HfZrO4 (hafnium zirconium oxide) (Pc), germanium on the hafnium site, polar orthorhombic phase, alternating Hf/Zr (001) layers, charge state -2 by r2SCAN (remark: such values missed their lab check) => initial-state O 1s binding-energy shift from the perfect crystal (one atom 2.7 Å from the defect's centre, the higher in value of 2 sorts there) -0.68 eV, initial-state O 1s binding-energy shift from the perfect crystal (one atom 3.2 Å from the defect's centre) -0.27 eV, initial-state O 1s binding-energy shift from the perfect crystal (one atom 3.4 Å from the defect's centre) -0.27 eV
Mo(CH2CHCH2)* + O* -> Mo(CH2CCH2)* + OH* on Mo (111) by r2SCAN+rVV10//rev-vdW-DF2 (remark: the same calculation in rev-vdW-DF2 missed its lab check) => activation barrier from the separately adsorbed reactants 1.36 eV
InGaZnO4 (amorphous, quench rate = 270 K/ps), O atom (neighbours Zn at 1.87 Å (which has 4 O), Zn at 1.98 Å (5 O), In at 2.08 Å (6 O), In at 2.22 Å (6 O)), quenched, defect-free, sample ID 3, 1 eV broadening applied, energy calibrant: measured ZnO peak by LAK with a full core hole on r2SCAN geometries (remark: not checked against measurements; a learned potential made the glass) => peak cross-section of the O K-edge absorption (1st of 2 peaks) 1.23 Mb, peak cross-section of the O K-edge absorption (2nd of 2 peaks) 0.87 Mb
gaseous MePO3H2, name: methylphosphonic acid by CCSD(T)//ωB97X-D3(BJ) => vertical ionization energy 11.17 eV
a-In–Ga–Zn–O with cation ratio In:Ga:Zn = 1:4:1, Ga atom (bonded to 4 O at 1.83 to 1.89 Å), defect-free, melt-quenched sample 1 by r2SCAN (remark: such values missed their lab check; a learned potential made the glass) => quadrupole coupling C_Q of ⁷¹Ga -20.3 MHz, field-gradient asymmetry η 0.47
NbCl5 (niobium chloride) (C2/m) by rev-vdW-DF2 (remark: has imaginary modes) => energy of a P21/c structure above this one 0.002 eV/atom
gas-phase ion-pair dissociation e⁻ + GaF2(NH2) → GaF(NH2)⁺ + F⁻ + e⁻ by PBE0-D3(BJ)//ωB97X-D3(BJ) (remark: not checked against measurements) => thermochemical threshold energy at 0 K 9.90 eV
AsH3 on amorphous HfO2 with 6.7 OH/nm², molecular adsorption, coverage 0.84 nm⁻² by r2SCAN+rVV10 (remark: one small patch, and a learned potential made the glass) => deformation energy of the surface 0.05 eV, deformation energy of the adsorbate 0.01 eV, interaction energy of the deformed adsorbate and surface -0.59 eV, nonlocal dispersion term of the adsorption energy -0.26 eV, zero-point energy change on adsorption 0.04 eV, highest harmonic wavenumber of the adsorbate 2230 cm-1
clean Si(001)-(2×1) surface with a nearby Sb atom in the nearest equivalent top site without a bond to the reaction site, reaction Si2H6(g) → Si2H5* + H* (dissociative adsorption) at the two atoms of one dimer (bare Si and bare Si), cell cross-section 2.36 nm² parallel to the surface by HSE06-D3(BJ)//r2SCAN+rVV10 (remark: not checked against measurements) => adsorption energy before reaction (negative if bound) -0.78 eV, reaction energy (from the separated reactants to the product) -2.78 eV
isolated neutral Cs–Cs atom pair, spin treatment: unrestricted, state: lowest found by scalar-relativistic r2SCAN => net number of unpaired spins (1.4 Å apart) 2, net number of unpaired spins (1.5 Å apart) 4, net number of unpaired spins (1.6 Å apart) 4, net number of unpaired spins (1.8 Å apart) 0.00, net number of unpaired spins (2 Å apart) 0.00, net number of unpaired spins (2.2 Å apart) 0.00
H-passivated AlN(0001), except at the reaction site, reaction GaH(g) + NH2* → NH(GaH2)* (insertion in a surface bond) at a surface Al atom, H on 3 of every 4 surface atoms, including a neighbouring Al, 1.00 nm² slab cell by HSE06-D3(BJ)//r2SCAN+rVV10 (remark: not checked against measurements; the surface rearranged as it relaxed) => adsorption energy before reaction (negative if bound) -2.84 eV, reaction energy (from the separated reactants to the product) -2.19 eV
4H-SiC (P63mc), Si on C's site, 4H polytype, charge +1, nearly C3v symmetry, local vibrational mode: the only one, in a phonon gap by RPBE at r2SCAN's lattice (remark: its lab check passed, but had no case like this; may depend on the cell's size and k-points) => harmonic wavenumber 657 cm-1